DFT results

HSE run on TaNbP2O10 (space group Amm2, orthorhombic) finished: transverse speed of sound in a polycrystal = 3.104 km/s, elastic Debye temperature = 437.8 K
GGA-PBEsol run on AgAuCuSbS4 (space group P222, orthorhombic) (remark: without LO-TO splitting) finished: highest zone-center phonon frequency = 355 cm-1
rev-vdW-DF2 run on Rb2TaSBr5 (space group I4mm, tetragonal) (remark: doubtful) finished: hole mass (harmonic mean over directions) = 1.183 m_e
MACE-MPA-0 (machine-learned potential) run on La4Pt4SbAs3 (space group Imm2, orthorhombic) finished: highest zone-centre vibration of the computed cell = 211.3 cm⁻¹
PET-OMAD-S+D3(BJ) (machine-learned potential) run on BaBi2O4 (space group C2/m, monoclinic) finished: lowest optical phonon at the zone centre (negative if imaginary) = 43.44 cm⁻¹
GGA-PBEsol run on post-perovskite MgGeO3 (space group Cmcm), +1% biaxial strain in the (100) plane finished: lowest optical phonon at the zone centre (negative if imaginary) = 113.3 cm⁻¹, mean electronic relative permittivity = 4.045, long-wavelength refractive index (mean over directions) = 2.011; vs measured: unstrained MgGeO3 (phase not stated): refractive index 1.755 (at 589 nm, middle principal value)
HISS run on ZrGeSb (space group P4/nmm), -1% uniaxial strain along [001] finished: lowest optical phonon at the zone centre (negative if imaginary) = 103.4 cm⁻¹
PET-OMat-S (machine-learned potential) run on In3Al2N3Sb2 (space group R3m, rhombohedral) (remark: without LO-TO splitting) finished: highest zone-center phonon frequency = 784 cm-1
PET-MAD-S 1.6 (machine-learned potential) run on La2HfZn3In6 (space group C2/m) finished: transverse speed of sound in a polycrystal = 1.837 km/s, elastic Debye temperature = 213.5 K
LDA (VWN) run on LiPd2Ni9 (space group P-3m1, trigonal), on the lattice of LiPd2Cu9 finished: density of states within about 0.4 eV of the Fermi level = 1.518 states/eV per atom, spin polarisation near the Fermi level = -56.63 %, largest spin moment on one atom = 0.635 μB
HISS run on BeSiB (space group F-43m, cubic) finished: density of states within about 0.2 eV of the Fermi level = 0.307 states/eV per atom, mean Fermi velocity = 11.30 10⁵ m/s
HSE run on ScTaN2O (space group Ima2, orthorhombic) finished: calculated smallest direct gap = 2.220 eV
TM run on FrK2I2Br (space group Cm, monoclinic) finished: formation energy = -1.75 eV/atom
GGA-PBEsol run on GaBi (space group Fm-3m, cubic) finished: density of states within about 0.2 eV of the Fermi level = 0.567 states/eV per atom, mean Fermi velocity = 12.52 10⁵ m/s
r²SCAN run on AlB2-type CaSi2 finished: density of states within about 0.4 eV of the Fermi level = 0.467 states/eV per atom, Drude plasma energy (mean over directions) = 6.241 eV, Drude plasma energy (in the basal plane) = 7.156 eV, resistivity times mean free path, ρλ (mean over directions) = 10.11 10⁻¹⁶ Ω m², resistivity times mean free path, ρλ (in the basal plane) = 7.856 10⁻¹⁶ Ω m²
GGA-PBEsol run on MnWV4 (space group F-43m, cubic) finished: elastic constant C44 = 76.87 GPa, largest spin moment on one atom = 2.480 μB, Poisson's ratio (Hill average) = 0.329, longitudinal speed of sound in a polycrystal = 5.769 km/s, transverse speed of sound in a polycrystal = 2.913 km/s, elastic Debye temperature = 409.8 K